HSE06 run on C-for-O substitution with extra H near the interface of a-SiO2 capping a-InGaZnO4 (model 2), 1.7 angstroms inside the SiO2 (amorphous) from interface 1 (remark: one site in one model; the passivant doesn't stay bonded at the defect; includes a wider rearrangement of the stack; an unsure charge correction; this method missed its lab check) finished: Fermi level above the amorphous InGaZnO4 VBM at which charge states +4 and +3 have equal formation energy = 1.05 eV